Simulation summary

| formula | space group | case | functional | remark | result |
|---|---|---|---|---|---|
| the reaction Mo((CH3)3CN)2(N(CH3)2)2* → Mo((CH3)3CN)2(CH3NCH2)(N(CH3)2)* + H* on Si-terminated tetragonal MoSi2(112) precovered with 4.8 Cl per nm² | - | 1.65 nm² cell | rev-vdW-DF2 | the surface itself rearranges; the layer rearranges into a higher form than its reference, and a lower one may exist | C-H distance in the transition state (breaking bond) 1.54 Å; magnitude of the transition state's imaginary frequency (rigid slab) 658 cm-1; net Bader charge on the adsorbate in the transition state -1.72 e; zero-point correction to the forward barrier -0.11 eV |
| H at an interstitial site near the interface between (001)-oriented bixbyite In₂O₃ and an amorphous Al₂O₃ overlayer | - | 0.4 Å from interface 2 in a-Al₂O₃, bonded to 1 O for q = +1 and to 1 In for q = -1 | r2SCAN | one site in one model; one charge is only metastable; the same calculation in HSE06 missed its lab check | transition level above valence band of bixbyite In2O3 (+1/-1) 3.45 eV |
| a-InGaZnO (In:Ga:Zn = 3:1:1) | - | 12 O atoms (those within 4 Å of the defect) at an O vacancy (charge +2; the missing O was bonded to 2 In and 1 Ga; nearest metals Ga at 1.8 Å, In at 2.0 Å, In at 2.5 Å, In at 3.4 Å and Zn at 3.5 Å) | r2SCAN | not checked against measurements; a learned potential made the glass; includes a lasting rearrangement of the glass; without the cell's charged background, about 0.2 eV higher per unit of positive charge | mean initial-state O 1s binding-energy shift (relative to the same atoms without the defect) 0.37 eV |
| interstitial H near the interface of SiO2 on Si(111) | - | 5.2 Å into the amorphous SiO2 from interface 1, bonded to 1 H at charge +1, bonded to 1 H at charge -1 | r2SCAN | one site in one model; its rebonding leaves an atom further out short of a bond; the defect moves or rebonds away from this site; the same calculation in HSE06 missed its lab check | transition level above valence band of Si (0/-1) 0.73 eV |
| galena (PbS) | Fm-3m | interstitial Cl | DD-RSH-CAM | - | distance from the Cl atom to its nearest neighbour, Pb (charge -1) 2.78 Å |
| step Rh(acac)3* → Rh(acac)2* + acac* on the (111) face of rhodium precovered by 5.7 CO adsorbates per nm² | - | 1.57 nm² cell, acac: acetylacetonate | RPBE//rev-vdW-DF2 | the saddle has no imaginary mode on a rigid slab; DFT didn't follow the whole path; the clean surface's value is doubtful | energy of the transition state less that on the clean surface, both relative to the gas 1.60 eV |
| TiN (titanium nitride) | Fm-3m, no. 225 | open step along [11-2] on the N-ended (111) surface, unreconstructed single-layer step, (7 11 9) vicinal, 13.4 Å terraces, second-lowest-energy PBEsol edge termination at midway chemical potentials, least-coordinated atom N with 2 neighbours, stoichiometric | LDA on rescaled PBEsol geometries | the same calculation in r2SCAN+rVV10 missed its lab check; may include a rearrangement that the flat terrace's cell can't make; the unreconstructed terrace may be unstable against steps | step formation energy per period 1033 meV; step formation energy per length 201.6 meV/Å |
| the reaction CH3OH* → CH3O* + H* on Mo(321) precovered with 10.8 F per nm² | - | 1.11 nm² cell | optB88-vdW//rev-vdW-DF2 | not checked against measurements | reaction energy (each species adsorbed separately) -0.82 eV |
| alpha-quartz SiO2 | P3221 | As on Si's site next to Ga on Si's site, charge -1, spin 1/2, about C1 symmetry | DD-PBE0 on HSE06 geometries | this charge is never the stable one | net spin on all the As atoms 0.39 electrons; net spin on all the Ga atoms 0.01 electrons; net spin on all the O atoms 0.60 electrons; net spin on all the Si atoms 0.00 electrons |
| N diffusion along the Σ9 (114)[1-10] STGB in bcc W | - | - | RPBE | the same calculation in r2SCAN missed its lab check | energy of the substitutional N above the most stable state of N there 1.18 eV; energy of the interstitial N above the most stable state of N there 0.00 eV |
| rutile SnO2 | P42/mnm | Au on Sn's site, charge -1, spin 1, about D2h symmetry, nucleus: Sn with 6 O at 2.02 to 2.07 Å, 3.72 Å from the atom with the most spin, mean of 4 alike | PBEsol on HSE06 geometries | the ground state is unsure; the isotropic part lacks core polarization | isotropic ¹¹⁹Sn hyperfine coupling a -39.4 MHz; axial ¹¹⁹Sn hyperfine coupling b (A∥ = a + 2b) -3.20 MHz |
| wurtzite AlN | - | molybdenum-on-aluminum substitution (Mo_Al), charge +1, spin 1, about C3v symmetry, nucleus: N with 3 Al at 1.90 to 1.92 Å and 1 Mo at 1.96 Å, 1.96 Å from the atom with the most spin, mean of 3 alike | r2SCAN on HSE06 geometries | in a test radical the isotropic part was over 25% off the all-electron value | isotropic ¹⁴N hyperfine coupling a 0.17 MHz; axial ¹⁴N hyperfine coupling b (A∥ = a + 2b) 1.29 MHz |